First-principles data

Calculations on N1 Ni1 Zr3 (space group Cmcm) with r2SCAN yield a bulk modulus of 164 GPa.
Calculations on SrCo2V2O8 (space group I41cd) with r2SCAN+U yield a bulk modulus of 94 GPa.
Calculations on Ge1 O4 Sr2 (space group I4/mmm) with r2SCAN+U yield a bulk modulus of 133 GPa.
Calculations on B1 Ca1 Ga1 O4 (space group Ccc2) with r2SCAN yield a bulk modulus of 88 GPa.
Calculations on N1 Ti1 V2 (space group I4/mmm) with r2SCAN yield a bulk modulus of 230 GPa.
With r2SCAN+rVV10, we obtain for luzonite-type InGa3As4 a bulk modulus of 70 GPa.
Calculations on Fe31 Ir1 Pd32 (space group I4/mmm) with r2SCAN yield a bulk modulus of 177 GPa.
With r2SCAN+rVV10, we obtain for La3PbO (space group Pm-3m) a bulk modulus of 75 GPa.
With r2SCAN+rVV10, we obtain for Br1 Ca1 S2 Sb1 (space group C2/m) a bulk modulus of 33 GPa.
With r2SCAN, we obtain for In7CrV8O32 (space group C2/m) a bulk modulus of 90 GPa.
With r2SCAN, we obtain for Co1 Ni2 Sc4 (space group R-3m) a bulk modulus of 89 GPa.
Calculations on Ca1 Cu3 Ga2 O12 Sb2 (space group Pn-3) with r2SCAN yield a bulk modulus of 208 GPa.